formula & space group & system & method & electronic DOS in a window of about ±0.4 eV centered on the Fermi energy [states/eV per atom] \\
\hline
trigonal RuRh$_{2}$Ga$_{3}$ & P-3m1, #164 & $\mathrm{Au_{Ru}}$, 25% Au & r²SCAN & 0.310 \\
Zr2Cu2GeSiP2 & P-4m2 & neutral P-on-Cu antisite (site 2 of 2), 32-atom cell & r²SCAN & 0.253 \\
monoclinic TiAl$_{2}$ & C2/m, #12 & $\mathrm{Pb_{Ti}}$, 1 in 18 & r²SCAN & 0.466 \\
rhombohedral Zr$_{3}$WC$_{4}$ & R-3m, #166 & neutral $\mathrm{V_{W}}$, 32-atom cell & GGA-PBEsol & 0.277 \\